Within rev-vdW-DF2, Ga(iPr)3 adsorbed on bare Cu(111) (coverage 0.67 per nm², intact) (remark: at best metastable, as a reacted form is lower in r2SCAN+rVV10) is found to have a minimum Ga-Cu distance between adsorbate Ga and surface Cu of 2.84 angstrom.